First-principles data

## CuGa4MnSc2 (Amm2)
PBEsol+DMFT results
largest lasting moment of a d shell in the paramagnet: 2.438 μB
largest instantaneous moment of a d shell: 2.888 μB

## AsTe (C2/c), at p = 3 GPa
r²SCAN+D3(BJ) results
density of states within about 0.4 eV of the Fermi level: 0.242 states/eV per atom

## Pd5ReSn (P4/mmm)
PBEsol results
formation energy: 0.0 eV per atom

## SnBrI (Pnma), +1.5% biaxial strain in the (001) plane
DD-PBE0 results
calculated smallest direct gap: 3.216 eV

## Sc5AlN6 (P4/mmm)
LDA results
remark: doubtful: it includes the strain energy of another functional's geometry
formation energy: -2.4 eV per atom

## Sr2CaBi2 (Cmc21), +3% biaxial strain in the (001) plane, other dimensions held
HSE06 results
calculated band gap: 0.5 eV

## KrF3 (P21/c)
PET-MAD-S 1.6+D3(BJ) (machine-learned potential) results
remark: doubtful: it relaxed to a cell whose proportions differ from the given one's by over 8%
volume: 17 Å³ per atom

## AlGeNO2 (Imma)
r2SCAN results
volume: 9 Å³ per atom